Computed values

## ZrRhNiCu (space group No. 47)
GGA-PBEsol results
V/N: 13.8 A^3/atom

## ordered YOCl0.5Br0.5 (space group No. 99)
MACE-MPA-0 (machine-learned potential) results
remark: doubtful: it relaxed to a cell whose proportions differ from the given one's by over 8%
V/N: 20.8 A^3/atom

## ordered ZnSe0.125Te0.875 (space group No. 156)
PET-OMAD-S (machine-learned potential) results
ΔEf: -0.42 eV/atom

## Rb2AgRhH6 (space group No. 164), -1.5% (0001) biaxial strain
r²SCAN results
wavenumber of the lowest-lying optical phonon at the Brillouin zone centre (negative if imaginary): 15.66 1/cm
average high-frequency dielectric constant: 3.470
long-wavelength refractive index n∞ averaged over polarisation directions: 1.863
birefringence (ne − no): 0.390

## Os2Se5 (space group No. 12)
r²SCAN results
average first-shell bond length around the Se site: 2.476 Å

## InFeF6 (space group No. 2), uniaxial [11-20] strain of -0.5%
HSE results
remark: doubtful: two programs disagree under PBEsol
lattice parameter a: 5.443 Å
unit-cell edge length b: 5.455 Å

## Hg3As2I2 (space group No. 2)
r2SCAN+D3(BJ) results
remark: without LO-TO splitting
top zone-centre optical mode: 226 1/cm

## BaY (space group No. 65)
MACE-MPA-0 (machine-learned potential) results
ΔEf: 0.30 eV/atom

## Sr4Sb2O (space group No. 107)
GGA-PBEsol results
θD from elastic constants: 252.1 K

## CuSc2O (space group No. 160)
r²SCAN results
mean density of states in a window of roughly ±0.2 eV centred on EF: 0.666 states/eV per atom
⟨vF⟩: 2.322 10⁵ m/s

## BaLaZn2Ge2 (space group P-3m1)
GGA-PBEsol results
C33: 89.43 GPa
C44: 36.22 GPa
isotropically averaged Drude plasma energy: 2.623 eV
intraband plasma energy for polarisation parallel to the basal plane: 3.044 eV
bare c-axis plasma frequency ωp,c: 1.448 eV
⟨ρλ⟩ (orientational average): 23.76 10⁻¹⁶ Ω m²

## LiCd2InTe4 (space group No. 121)
DD-r2SCANH results
computed electronic band gap: 2.28 eV